{"formula": "Mg4In3Ga (1 1 0)", "sg": "P4/mmm", "case": "9.1 Å film", "xc": "HSE06", "density of states within about 0.2 eV of the Fermi level [states/eV per atom]": 0.386}
{"formula": "V3Cr3Mn2", "sg": "Pmmm", "case": "v_V× center (site 3 of 3), 32-atom cell", "xc": "r2SCAN+rVV10", "density of states within about 0.4 eV of the Fermi level [states/eV per atom]": 0.717}